DFT results

Calculations on 1L H-WTe2 on polar 1L Ga2S3 (α-In2Se3 type) (1×1 on 1×1 cells, the polar layer strained to fit, as the polar layer's dipole switches from away from H-WTe2 to toward it) with HSE06 on r²SCAN+rVV10 geometries (remark: not checked against measurements) yield a change in the valence band offset (H-WTe2's edge minus the polar layer's) of -1.599 eV, a change in the conduction band offset (H-WTe2's edge minus the polar layer's) of -1.513 eV and a change in the mean electrostatic potential at H-WTe2's atoms relative to the polar layer's of 1.584 V.